{"compound": "PdGa₂Br₆Cl₂", "space_group": "C2/m, No. 12", "method": "r²SCAN+rVV10 shifted to the HSE06 gap", "static index of refraction (electronic only)": 1.97, "electronic dielectric constant": 3.86, "real refractive index (589 nm)": 2.06, "Δn (long-wavelength limit)": 0.246, "birefringence (λ = 589 nm)": 0.335, "Abbe number (ν_d)": 11}
{"compound": "Mg3Au4", "space_group": "I4/mmm", "method": "r2SCAN", "heat of formation [eV atom⁻¹]": -0.55}
{"compound": "C₁₅H₁₇N₅S₂", "space_group": "P1̄, No. 2", "method": "r²SCAN+rVV10", "mean C Bader volume [Å^3]": 9.2, "mean H Bader volume [Å^3]": 6.3, "mean N Bader volume [Å^3]": 13.1, "mean S Bader volume [Å^3]": 29.3}
{"compound": "KSrTaS4", "space_group": "P21/m", "method": "r²SCAN+rVV10", "heat of formation [eV atom⁻¹]": -1.66}
{"compound": "Ba2Fe2As2N", "space_group": "C2/m", "method": "HSE06", "calculated VBM–CBM gap [eV]": 1.26}
{"compound": "Zr₂O(AsO₄)₂", "space_group": "C2/m, No. 12", "method": "r²SCAN shifted to the HSE06 gap", "static index of refraction (electronic only)": 1.80, "electronic dielectric constant": 3.25, "real refractive index (589 nm)": 1.83, "Δn (long-wavelength limit)": 0.028, "birefringence (λ = 589 nm)": 0.029, "Abbe number (ν_d)": 45}
{"compound": "Na₃GaS₃ (sodium gallium sulfide)", "space_group": "P2₁/c, No. 14", "method": "r2SCAN", "4s orbital population per Ga atom (occupied states)": 0.9, "centroid of the occupied Ga 4s PDOS (E_VBM = 0) [eV]": -7.00, "4p orbital population per Ga atom (occupied states)": 1.8, "3p orbital population per S atom (occupied states)": 5.0, "centroid of the occupied S 3p PDOS (E_VBM = 0) [eV]": -1.30}
{"compound": "ErCo₂Si₂ (erbium cobalt silicide)", "space_group": "I4/mmm, No. 139", "method": "r2SCAN", "ρλ along the worst axis [×10⁻¹⁶ Ω m²]": 18.5}
{"compound": "intermetallic YScAuZn", "space_group": "F4̄3m, No. 216", "method": "r2SCAN", "elastic constant C11 [GPa]": 124, "elastic constant C12 [GPa]": 70.5, "elastic constant C44 [GPa]": 37.4}
{"compound": "C₆H₁₄Cl₂MnN₂O₄", "space_group": "P2₁, No. 4", "method": "r²SCAN+rVV10", "effective mass of electrons [m_e]": 19.00}
{"compound": "CaMgSi (calcium magnesium silicide)", "space_group": "P4/nmm, No. 129", "method": "r²SCAN shifted to the HSE06 gap", "refractive index for 589 nm light polarised normal to the c axis": 5.31, "refractive index for 589 nm light polarised parallel to the c-axis": 5.66}
{"compound": "LiMgAlF₆ (lithium magnesium aluminum fluoride)", "space_group": "P321, No. 150", "method": "HSE06", "calculated VBM–CBM gap [eV]": 10.38}
{"compound": "Na₃Tl₃VBr₈ (sodium thallium vanadium bromide)", "space_group": "R3̄m, No. 166", "method": "r²SCAN+U+rVV10", "θ_CW [K]": -1.3}
{"compound": "Sc₆Zn₅Ge (scandium zinc germanide)", "space_group": "Cmmm, No. 65", "method": "r2SCAN", "V/N [Å³/atom]": 18.4}
{"compound": "Sr3NiInO6", "space_group": "C2/c", "method": "r²SCAN+U", "absolute value of eQV_zz/h at the indium nucleus [MHz]": 222, "highest-frequency In NQR line [MHz]": 36.8}
{"compound": "La₄CuAl₃O₁₂ (lanthanum copper aluminum oxide)", "space_group": "Im3̄m, No. 229", "method": "r2SCAN", "θ_CW [K]": -8.0}
{"compound": "intermetallic Ti₂Mo₆Al", "space_group": "C2/m, No. 12", "method": "r2SCAN", "elastic constant C44 [GPa]": 73.3, "elastic constant C55 [GPa]": 80.4, "elastic constant C66 [GPa]": 71.8, "elastic constant C15 [GPa]": -9.8, "elastic constant C25 [GPa]": -3.5, "elastic constant C35 [GPa]": 7.1}
{"compound": "gadolinium iron garnet (Gd₃Fe₅O₁₂)", "method": "r²SCAN+U", "hull distance [meV/atom]": 0.0, "volumetric mass density [g/cc]": 6.44, "lab value": "density = 6.436 g/cm³ (garnet, theoretical density from lattice constant)"}
{"compound": "CaMg4Ag", "space_group": "Pmma", "method": "r2SCAN", "avg. Bader charge (Ca) [e]": 1.30, "avg. Bader charge (Mg) [e]": 0.63, "avg. Bader charge (Ag) [e]": -3.81}
{"compound": "intermetallic Zr₂NbPt", "space_group": "P4/mmm, No. 123", "method": "r2SCAN", "interband imaginary permittivity ε″ at 3 eV": 12, "interband imaginary permittivity ε″ at 5 eV": 11}
{"compound": "intermetallic La₂PtIn₃", "space_group": "P6₃/mmc, No. 194", "method": "r2SCAN", "total DOS at the Fermi energy calculated with SOC [per eV per atom]": 0.49}
{"compound": "Gd2CoSn4", "space_group": "Amm2", "method": "r2SCAN", "total DOS at the Fermi energy calculated with SOC [per eV per atom]": 0.46}
{"compound": "Ag₃HfBr₂F₆", "space_group": "C2/m, No. 12", "method": "r2SCAN", "PDOS(E_F) of silver 4d orbitals per eV per atom of Ag": 0.67, "PDOS(E_F) of hafnium 5d orbitals per eV per atom of Hf": 0.018, "PDOS(E_F) of bromine 4p orbitals per eV per atom of Br": 0.85, "PDOS(E_F) of fluorine 2p orbitals per eV per atom of F": 0.055}
{"compound": "intermetallic Sc₂FePt₉", "space_group": "P4/mmm, No. 123", "method": "r2SCAN", "Drude plasma energy ħΩ_p [eV]": 4.11, "root-mean-square Fermi velocity [×10⁵ m/s]": 4.00, "λ × ρ_0 [×10⁻¹⁶ Ω m²]": 12.9, "minimum unscreened plasma frequency [eV]": 3.52, "maximum plasma frequency [eV]": 4.38, "product of resistivity and electron mean free path along the most favourable axis [×10⁻¹⁶ Ω m²]": 11.4}
{"compound": "Cr₂TiTe₆ (chromium titanium telluride)", "space_group": "C2/m, No. 12", "method": "r²SCAN+rVV10", "remark": "metallic, and in good metals electrons carry most of the heat", "B/G": 2.59, "longitudinal speed of sound [km s⁻¹]": 2.82, "shear-wave speed c_s [km s⁻¹]": 1.43, "average speed of sound [km s⁻¹]": 1.60, "T_Debye [K]": 158, "minimum lattice thermal conductivity κ_min [W m-1 K-1]": 0.35}
{"compound": "Cr₂Sb₃ (chromium antimonide)", "space_group": "C2/m, No. 12", "method": "r2SCAN", "electronic density of states at the Fermi level N(E_F) [per eV per atom]": 0.35}
{"compound": "C₁₈H₂₆CuN₄O₄", "space_group": "P1̄, No. 2", "method": "r²SCAN+rVV10", "shear modulus [GPa]": 6.0, "Young's modulus [GPa]": 15.7, "Poisson's ratio σ": 0.31, "volumetric mass density [g/cc]": 1.55, "bulk modulus of elasticity [GPa]": 12.4, "universal elastic anisotropy (A_U)": 6.7}
{"compound": "intermetallic NpAl₃", "space_group": "Pm3̄m, No. 221", "method": "r2SCAN", "interband imaginary permittivity ε″ at 3 eV": 17, "interband imaginary permittivity ε″ at 5 eV": 9.8}
{"compound": "RuBrCl2", "space_group": "Ama2", "method": "r²SCAN+rVV10", "avg. Bader charge (Ru) [e]": 1.03, "avg. Bader charge (Br) [e]": -0.24, "avg. Bader charge (Cl) [e]": -0.40}
{"compound": "Ta2Sb2S7", "space_group": "Imm2", "method": "r²SCAN+rVV10", "minimum Ta–S interatomic distance [angstrom]": 2.40, "minimum Sb–S interatomic distance [angstrom]": 2.48}
{"compound": "CsAcTiO₄ (cesium actinium titanium oxide)", "space_group": "P2₁/m, No. 11", "method": "r2SCAN", "main component V_zz of the EFG tensor at Ti [×10²¹ V/m²]": -6.15, "quadrupole asymmetry parameter for titanium": 0.04, "absolute value of eQV_zz/h at the titanium nucleus [MHz]": 36.7, "highest-frequency Ti NQR line [MHz]": 7.87}
{"compound": "C₈H₂₄Cl₂N₂O", "space_group": "C2/c, No. 15", "method": "r²SCAN+rVV10", "hull distance [meV/atom]": 53, "cohesive energy [eV atom⁻¹]": 3.97, "volumetric mass density [g/cc]": 1.26}